Simulation summary

At the PBEsol on r²SCAN+rVV10 geometries level, the RP-type layered perovskite Ba4Ti3O10 ((001) film at +2% biaxial strain, space group Fmm2, the ideal Ruddlesden-Popper cell's axes a ≤ b) (remark: not checked against measurements) shows a mean Z*aa(Ba) of 2.75 e, an average Born dynamical charge of Ba along b of 2.75 e, a mean Born effective charge Z*cc of Ba of 2.84 e, a mean Z*aa(Ti) of 5.49 e, an average Born dynamical charge of Ti along b of 5.49 e and a mean Born effective charge Z*cc of Ti of 5.87 e.